Simulation summary

[r²SCAN+U] K3Ni2F7 [I4/mmm]: average volume per atom = 14.1 Å3/atom
[an optimally tuned hybrid with spin-orbit coupling] SrSnGeO5 [C2/c]: theoretical Eg = 5.37 eV
[HSEsol] AgYBaSe3 [#63]: theoretical Eg = 1.95 eV
[r²SCAN+rVV10] Nb8Fe [Fmmm], (001) surface: specific surface energy = 2.50 J m⁻²
[r²SCAN] Zr3S [Cmcm]: width of the hyperbolic energy window = 0.00 eV, C* = 3, L* = 79, a* = 2, b* (yellowness/blueness) = 2, smallest eigenvalue of the plasma frequency tensor = 2.41 eV
[r²SCAN] LaCsS2 [#166]: formation energy per atom = -2.18 eV atom⁻¹
[isotropic Eliashberg theory in PBEsol] Pd2Y3 [#148]: isotropic Eliashberg Tc = 1.8 K
[an index that was given by hand] Mo5Nb3 [#229], gap: HSE06 (remark: with an index that was given by hand): mask-induced best-focus difference between two pitches = 12.9 nm, absorber thickness for OD = 3 at λ = 193 nm = 28 nm, photomask dense-line image contrast = 89.6 %, film refractive index at 193 nm = 1.15, thin-film extinction coefficient (k) at λ = 193 nm = 3.76